| Compound | Space group | Case | Theory | Result |
|---|---|---|---|---|
| ordered CaZn2In0.5Ga1.5 | P-4m2 | neutral zinc monovacancy (site 1 of 3), simulation box of 30 atoms | HSE06 hybrid DFT | average DOS within approximately ±0.4 eV of the Fermi level 0.316 states/eV per atom |
| Co5Fe3Pd2 | P3m1 | - | r2SCAN meta-GGA | average DOS within approximately ±0.4 eV of the Fermi level 0.967 states/eV per atom; spin polarization near EF -72.43 %; largest local spin magnetic moment μ_spin 2.878 Bohr magnetons |
| In6Ni | P4/mmm | lead substituting for indium (site 3 of 3), 1 of 24 replaced | HSE06 hybrid DFT | average DOS within approximately ±0.4 eV of the Fermi level 0.415 states/eV per atom |
| B2Ir2LaN | I4/mmm | sulfur substituting for nitrogen, 1 of 5 replaced | DFT (PBEsol) | average DOS within approximately ±0.4 eV of the Fermi level 0.172 states/eV per atom |
| B4HfNb2 | Immm | gallium substituting for boron (9-fold site), 1 of 20 replaced | r2SCAN meta-GGA | average DOS within approximately ±0.4 eV of the Fermi level 0.177 states/eV per atom |
| HfNi4Rh | F-43m | - | AM05 | average DOS within approximately ±0.4 eV of the Fermi level 1.426 states/eV per atom |
| GaMgPt6 | P4/mmm | - | DFT-LDA | average DOS within approximately ±0.4 eV of the Fermi level 0.668 states/eV per atom |
| S4SnW | Pmmn | - | rVV10 | average DOS within approximately ±0.4 eV of the Fermi level 0.395 states/eV per atom; polycrystalline shear modulus in the Voigt-Reuss-Hill approximation 16.71 GPa; aggregate Young's modulus Y (VRH) 43.78 GPa; Poisson's ratio (Hill) 0.310 |